{"formula": "triclinic Sr3CaRuN4", "sg": "P1", "xc": "HSE06 hybrid DFT", "remark": "doubtful: the cell and its end members may not have kept one structure", "Ca4RuN4–Sr4RuN4 mixing energy (P-1 endmembers as reference) [meV per atom]": 6.775}
{"formula": "Sr3Ca5Ru2N8", "sg": "P1", "xc": "DFT (PBEsol)", "remark": "doubtful: the cell and its end members may not have kept one structure", "Ca4RuN4–Sr4RuN4 mixing energy (P-1 endmembers as reference) [meV per atom]": 14.69}
{"formula": "triclinic Sr5Ca3Ru2N8", "sg": "P1", "xc": "SevenNet-0 (machine-learned potential)", "remark": "doubtful: the cell and its end members may not have kept one structure", "Ca4RuN4–Sr4RuN4 mixing energy (P-1 endmembers as reference) [meV per atom]": -4.757}